Compound, Space group, System, Functional, Remark, Isotropic part of the zinc-67 hyperfine coupling [MHz], Axial hyperfine parameter b(⁶⁷Zn) (where A∥ = a + 2b) [MHz]
wurtzite ZnO, P63mc, "Pt on Zn's site, charge +1, spin 1/2, about Cs symmetry, nucleus: Zn with 4 O at 1.96 to 1.97 Å, 3.51 Å from the atom with the most spin, mean of 2 alike", PBEsol on HSE06 geometries, the isotropic part lacks core polarization, 5.60, 0.91
Si2N2O, Cmc21, "Zn on Si's site, charge -1, spin 1/2, about C1 symmetry, nucleus: Zn with 1 O at 1.85 Å and 3 N at 1.91 to 2.03 Å, part of the defect, 2.03 Å from the atom with the most spin", PBEsol on HSE06 geometries, the isotropic part lacks core polarization, -13.5, -6.12
Ga1 In1 O4 Zn1, "P2/m, no. 10", "pair made of a Zn-on-Ga antisite defect and a Zn-on-Ga antisite defect, Ga and Zn ordered in rows, charge +1, spin 3/2, about Cs symmetry, nucleus: Zn with 5 O at 1.96 to 2.07 Å, part of the defect, 2.0 Å from the atom with the most spin", DD-PBE0 on HSE06 geometries, the isotropic part lacks core polarization, -12.8, 0.26
Si-I, -, "pair made of a C substitutional and a Zn substitutional, charge 0, spin 1, about C3v symmetry, nucleus: Zn with 1 C at 2.08 Å and 3 Si at 2.55 to 2.56 Å, part of the defect, 2.55 Å from the atom with the most spin", DD-PBE0 on HSE06 geometries, the isotropic part lacks core polarization, -15.1, -3.49